First-principles data

With transition-state theory on ωB97M-V//r²SCAN+rVV10 with a CCSD(T) cluster correction, we obtain for the reaction Si2H6(g) + H* → SiH3* + SiH4(g) (exchange with a surface group; the molecule's Si atom gives one of its own H atoms to the leaving group, and takes the surface's) at a surface Si atom on H-terminated Si(001)-(2×1) under −3.0% biaxial strain (surface supercell of 2.22 nm²) (remark: not checked against measurements) a common logarithm of the barrier-crossing frequency per free site, in s⁻¹, from the gas at 1 Torr and 400 °C of -9.6, a common logarithm of the barrier-crossing frequency per free site, in s⁻¹, from the gas at 1 Torr and 600 °C of -6.7, a common logarithm of the barrier-crossing frequency per free site, in s⁻¹, from the gas at 1 Torr and 800 °C of -4.9, a common logarithm of the barrier-crossing frequency per free site, in s⁻¹, from the gas at 1 Torr and 1000 °C of -3.6, a log₁₀ of the first-order rate constant for reaction from the adsorbed state, in s⁻¹, at 400 °C of -1.8 and a log₁₀ of the first-order rate constant for reaction from the adsorbed state, in s⁻¹, at 600 °C of 1.6.